When an In atom (bonded to 4 O at 2.02 to 2.12 Å) in amorphous InGaZnO4 of low density (4.75 g/cm³) (defect-free, quenched sample 3) is calculated with HSE06 on r²SCAN geometries (remark: such values missed their lab check, which had only other elements; a learned potential made the glass; the sign means little, as η is near 1), the QCC C_Q for In-115 is 283 MHz. When an In atom (bonded to 5 O and 1 H; to 6 O without the defect; 1.83 Å from the defect) at an O vacancy holding one H (charge -1; as H on metal; the missing O was bonded to 3 In; nearest metals In at 1.8 Å, In at 2.0 Å, In at 2.5 Å, Zn at 2.6 Å and In at 3.6 Å) in non-crystalline In–Ga–Zn oxide with [In]:[Ga]:[Zn] = 3:1:1 is calculated with LAK on r²SCAN geometries (remark: such values missed their lab check, which had only other elements; a learned potential made the glass; metals trap two of the electrons, and in HSE06 such forms are almost never as stable as charge +1), the QCC C_Q for In-115 is 132 MHz. We ran HSE06 on r²SCAN geometries on an In atom (with a share of the trapped electrons; neighbours O at 2.11, 2.15, 2.17 and 2.31 Å; nearest metal In at 2.97 Å; 2.84 Å from the defect) at interstitial H (charge -1; as a hydroxyl; nearest metals In at 2.4 Å, Zn at 2.6 Å, In at 2.8 Å, In at 2.8 Å and In at 3.1 Å) in non-crystalline In–Ga–Zn oxide with [In]:[Ga]:[Zn] = 4:1:1 (remark: such values missed their lab check, which had only other elements; a learned potential made the glass; metals trap two of the electrons, and in HSE06 such forms are almost never as stable as charge +1; includes a lasting rearrangement of the glass) and found that its QCC C_Q for In-115 is 297 MHz and its EFG tensor asymmetry is 0.23. When an In atom (bonded to 5 O; 3.83 Å from the defect) at an O vacancy holding two H (charge 0; as two H on metals; the missing O was bonded to 3 In; nearest metals In at 1.7 Å, In at 2.3 Å, In at 2.3 Å, In at 3.1 Å and In at 3.6 Å) in non-crystalline In–Ga–Zn oxide with [In]:[Ga]:[Zn] = 10:1:1 is calculated with HSE06 on r²SCAN geometries (remark: such values missed their lab check, which had only other elements; a learned potential made the glass), the QCC C_Q for In-115 is -298 MHz. When an In atom (bonded to 5 O; 2.27 Å from the defect) at an O vacancy holding one H (charge -1; as H on metal; the missing O was bonded to 1 In and 3 Zn; nearest metals Zn at 1.8 Å, Zn at 2.2 Å, In at 2.3 Å, Zn at 2.5 Å and Zn at 3.1 Å) in amorphous InZnO_x (In/Zn = 1/5) is calculated with HSE06 on r²SCAN geometries (remark: such values missed their lab check, which had only other elements; a learned potential made the glass; it may ionize in a larger cell; metals trap two of the electrons, and in HSE06 such forms are almost never as stable as charge +1), the QCC C_Q for In-115 is 132 MHz. We ran r²SCAN on an In atom (bonded to 6 O; 2.89 Å from the defect) at interstitial H (charge -1; as a hydroxyl; nearest metals Zn at 2.5 Å, Ga at 2.9 Å, In at 2.9 Å, Ga at 2.9 Å and In at 3.0 Å) in non-crystalline In–Ga–Zn oxide with [In]:[Ga]:[Zn] = 3:1:2 (remark: such values missed their lab check, which had only other elements; a learned potential made the glass; it may ionize in a larger cell; metals trap two of the electrons, and in HSE06 such forms are almost never as stable as charge +1) and found that its QCC C_Q for In-115 is -115 MHz and its EFG tensor asymmetry is 0.80. When an In atom (bonded to 5 O; 3.89 Å from the defect) at an O vacancy holding two H (charge 0; as two H on metals; the missing O was bonded to 2 In, 1 Ga and 1 Zn; nearest metals In at 1.6 Å, Ga at 1.8 Å, Zn at 2.7 Å, In at 3.3 Å and Ga at 3.8 Å) in amorphous In-Ga-Zn oxide (In:Ga:Zn = 1:3:2) is calculated with LAK on r²SCAN geometries (remark: such values missed their lab check, which had only other elements; a learned potential made the glass; the structure isn't a minimum in HSE06; includes a lasting rearrangement of the glass), the QCC C_Q for In-115 is 267 MHz. We ran LAK on r²SCAN geometries on an In atom (bonded to 5 O; 3.80 Å from the defect) at an O vacancy holding one H (charge -1; as H on metal; the missing O was bonded to 1 In and 3 Zn; nearest metals Zn at 1.5 Å, Zn at 2.0 Å, Zn at 2.1 Å, In at 2.1 Å and In at 3.5 Å) in amorphous InZnO_x (In/Zn = 1/3) (remark: such values missed their lab check, which had only other elements; a learned potential made the glass; it may ionize in a larger cell; metals trap two of the electrons, and in HSE06 such forms are almost never as stable as charge +1) and found that its QCC C_Q for In-115 is 227 MHz.